* monoclinic Ga$_2$O$_3$, defect pair of gallium-site aluminum and an oxygen vacancy, mean bond lengths 2.00 Å to the 6 O neighbours of the Ga site and 1.87 Å to the 3 Ga neighbours of the O site, net magnetization 1 μB at charge +1 and 0 μB at charge 0, metastable configuration of charge +1: DD-r²SCAN (remark: one charge is never the lowest (negative U); the pair isn't bound at some charges; such barriers missed their lab check, and real ones can be far lower) Marcus capture barrier (electron capture at charge +1) 0.28 eV
* monoclinic O$_2$Zr (P2$_1$/c), zirconium-site palladium, μ$_{tot}$(q = +2) = 2 μB, μ$_{tot}$(q = +1) = 1 μB, q = +1 in a metastable atomic configuration: HSE06 hybrid DFT (remark: the same atoms are lower as another defect; the host also self-traps holes; from an extrapolated curve; such barriers missed their lab check, and real ones can be far lower) Marcus capture barrier (hole capture at charge +1) 0.07 eV
* monoclinic HfO$_2$ (P2$_1$/c), defect pair of hafnium-site tungsten and a hafnium vacancy, μ$_{tot}$(q = +1) = 1 μB, μ$_{tot}$(q = 0) = 0 μB, q = 0 in a metastable atomic configuration: HSE06 hybrid DFT (remark: one charge is never the lowest (negative U); such barriers missed their lab check, and real ones can be far lower) Marcus capture barrier (electron capture at charge +1) 0.89 eV